Calculated properties

rhombohedral Ca$_2$Pd$_3$Cu in #166, (21-31) facet / r2SCAN meta-GGA / surface energy: 1.18 J/m²
cubic Nb$_2$ReOs in #225, (211) facet / r2SCAN meta-GGA / surface energy: 2.86 J/m²
trigonal Hf$_2$C in #164, (01-12) facet / r2SCAN meta-GGA / surface energy: 2.01 J/m²
Ni2MnGa in Fm-3m, (331) surface / r2SCAN meta-GGA / surface energy: 1.83 J/m²
orthorhombic Mn$_9$Fe$_4$Ga$_{11}$ in #65, (120) facet / r2SCAN meta-GGA / surface energy: 1.31 J/m²
rhombohedral Mg$_{12}$Cd$_4$Te$_{15}$S in #160, (41-50) facet / r2SCAN meta-GGA / surface energy: 0.53 J/m²
orthorhombic Zn$_3$Se$_2$S in #36, (310) facet / r2SCAN+rVV10 / surface energy: 0.55 J/m²
hexagonal Ti$_2$Ni$_3$Si in #194, (11-20) facet / r2SCAN meta-GGA / surface energy: 2.48 J/m²
Zr2RhAu3 in P4/mmm, (102) surface / r2SCAN meta-GGA (remark: perhaps lowered by a distortion) / surface energy: 1.36 J/m²
Sc2MgN in P63/mmc, (10-10) surface / r2SCAN meta-GGA / surface energy: 1.20 J/m²
Ba2Nb5O9 in P4/mmm, (201) surface / DFT (PBEsol) / surface energy: 1.47 J/m²
TiRhZn in P-3m1, (0001) surface / r2SCAN meta-GGA / surface energy: 1.67 J/m²